Calculated properties

compound, case, functional, remark, energy required to desorb the volatile reaction product [eV]
α-cristobalite SiO2(101) with 4.9 NH2 per 100 Å², "etch step (*O)3SiF + HF(g) + H2O(g) → (*O)2SiF2 + *OH + H2O(g) (HF breaking the Si-O back bond, with H2O as the proton's relay), simulation box with 1.63 nm² in-plane area", r2SCAN+rVV10, "not checked against measurements; a better way to the gas may need less; the surface is metastable, as it has a lower form", 0.49